With HSE06-D3(BJ)//r²SCAN+rVV10, we obtain for tetrakis(dimethylamido)hafnium adsorbed on a full inhibitor layer of bis(dimethylamino)dimethylsilane (bound by SiMe2(NMe2)2 + H* → SiC4H12N* + C2H7N; 2.1 per nm²) on a-SiO2 with a surface OH coverage of 4.1 per nm² (1.45 nm² cell) (remark: not checked against measurements; one patch of a glass that a learned potential made; the slab has a lower form) a molecular adsorption energy (negative if bound) of -0.76 eV.